First-principles data

With HSE06-D3(BJ), we obtain for the band of the antisymmetric N-H stretch of weakly hydrogen-bonded NH2 bonded to Si (7 modes per cell) at the reacting site before the step N-H* + HfCl4 → N-HfCl3* + HCl on α-cristobalite SiO₂(101) surface with 4.9 NH₂/nm² (cell area 1.6 nm²) (remark: such values missed their lab check in r2SCAN+rVV10; one of several forms of this termination) an ω_harm (intensity-weighted mean) of 3640 cm-1. With r2SCAN+rVV10, we obtain for the band of the bend of SiH bonded to three Si (10 modes per cell) at the reacting site before the step Si-H* + Hf(NEtMe)4 → Si-Hf(NEtMe)3* + HNEtMe on Si(111) slab with a single H atom adsorbed on every top-layer atom (cell area 1.2 nm²) an ω_harm (intensity-weighted mean) of 627 cm-1 and a harmonic frequency with H replaced by D of 467 cm-1. With PBEsol at r2SCAN's lattice, we obtain for a Ge–H defect pair (Ge_Al–Hᵢ) in sapphire (aluminium oxide) (charge 0, C3 symmetry, local vibrational mode: the highest of 2, mainly a stretch of Ge-H) a harmonic frequency of 2239 cm-1. With r2SCAN+rVV10, we obtain for the band of the free N-H stretch of weakly hydrogen-bonded NH2 bonded to Si (one mode per cell) at the reacting site after the step N-HfCl3* + NH3 → N-HfCl2(NH2)* + HCl (earlier: HfCl4 binds at N-H and loses Cl as HCl) on β-Si₃N₄(0001) surface terminated with 6.0 NH₂ and 6.0 NH per nm² (cell area 1.5 nm²) (remark: such values missed their lab check in r2SCAN+rVV10; the product may have lower forms) a harmonic vibrational frequency of 3549 cm-1 and a harmonic frequency with H replaced by D of 2605 cm-1. Calculations on gaseous InF2I⁻ (doublet, anion of: difluoroiodoindium) with ωB97X-D3(BJ) yield a harmonic vibrational frequency of mode 1 of 6 (ascending order) of 82 cm-1, a harmonic vibrational frequency of mode 2 of 6 (ascending order) of 103 cm-1, a harmonic vibrational frequency of mode 3 of 6 (ascending order) of 149 cm-1, a harmonic vibrational frequency of mode 4 of 6 (ascending order) of 178 cm-1, a harmonic vibrational frequency of mode 5 of 6 (ascending order) of 488 cm-1 and a harmonic vibrational frequency of mode 6 of 6 (ascending order) of 493 cm-1. Calculations on a Ba–H defect pair (Ba_Hf–Hᵢ) in m-hafnium dioxide (charge -3, C1 symmetry, local vibrational mode: the highest of 3) with RPBE at r2SCAN's lattice (remark: may depend on the cell's size and k-points) yield a harmonic frequency of 1323 cm-1.